DFT results

| compound | space group | theory | bulk modulus [GPa] |
|---|---|---|---|
| triclinic Co6O5F7 | P1 | r²SCAN+U | 150 |
| monoclinic Sc4SiAsTe2 | P2/m | DFT (r2SCAN) | 76 |
| hexagonal Sc4AuAlC2 | P-6m2 | DFT (r2SCAN) | 100 |
| rhombohedral Y8BSe4S3 | R-3m | DFT (r2SCAN) | 86 |
| tetragonal GaCrRhO6 | P42nm | DFT (r2SCAN) | 232 |
| cubic MgNi4Ag | F-43m | DFT (r2SCAN) | 151 |
| hexagonal Hf3Zr3MnBi2 | P-62m | DFT (r2SCAN) | 105 |
| hexagonal Hf3CuAl3Ge2 | P-62m | DFT (r2SCAN) | 136 |